Computed values

ordered W0.75Mo0.25Se2 (P-6m2, No. 187), -2.4% (0001) biaxial strain
functional: LDA
computed smallest direct gap: 1.495 eV

akimotoite (magnesium metasilicate) (R-3, No. 148), uniaxial [0001] strain of +3%
functional: HSE
computed smallest direct gap: 7.963 eV
measured: unstrained MgSiO3 (enstatite, Pbca): band gap 8.8 eV (300 K, normal-incidence specular reflectance)

Pb6S2Se3Te (P2/m)
functional: HSE
computed smallest direct gap: 0.770 eV

Ca2MgSbAs (Cmc21)
functional: r²SCAN
computed smallest direct gap: 1.315 eV